DFT results

Task: estimate the SCAN+rVV10 result for a neutral Cu monovacancy (V$_{Cu}$) in cubic CuRhIrSi in F$\bar{4}$3m (32-atom host supercell) (remark: doubtful: the average over energy may be far from the value at the Fermi level itself, and can even change the other way).
Answer: average DOS within approximately ±0.4 eV of the Fermi level 0.446 states/eV per atom

Q: What does DFT-PBEsol give for tetragonal Co$_4$Ru$_2$WTa in P4mm?
A: The average DOS within approximately ±0.4 eV of the Fermi level is 0.925 states/eV per atom.